DFT results

crystal & symmetry & case & theory & result \\
\hline
Al3MoRu4 (100) & I4/mmm, tetragonal & 10.6 Å film & r²SCAN+SOC & density of states within about 0.2 eV of the Fermi energy 0.606 states/eV per atom \\
GaIrLaY (010) & Amm2, orthorhombic & 4.2 Å film & HISS & electron work function 2.16 eV \\
Mg4CuGa & C2/c & neutral Mg interstitial, 24-atom cell & r²SCAN+SOC & density of states within about 0.4 eV of the Fermi energy 0.331 states/eV per atom \\
InNbTi2 & Fm-3m, cubic & - & rMS-RPBEl & density of states within about 0.4 eV of the Fermi energy 0.932 states/eV per atom \\